Simulation summary

HSE06 run on c-Si, Au–Li complex (Au_Si–Li_i), charge +1, spin 3/2, about C3v symmetry, nucleus: Si with 4 Si at 2.34 to 2.35 Å, 6.08 Å from the atom with the most spin, mean of 3 alike (remark: the ground state is unsure; the isotropic part lacks core polarization) finished: principal ²⁹Si hyperfine value (smallest in size) = -2.34 MHz, principal ²⁹Si hyperfine value (middle in size) = -2.39 MHz, principal ²⁹Si hyperfine value (largest in size) = -6.90 MHz